Computed values

crystal	space group	method	average volume per atom [Å3/atom]
ZnMgAg$_{2}$Pd$_{4}$	P4/mmm	r²SCAN	15
Ni$_{9}$Rh$_{2}$Cr	P4/mmm	SevenNet-l3i5 (machine-learned potential)	12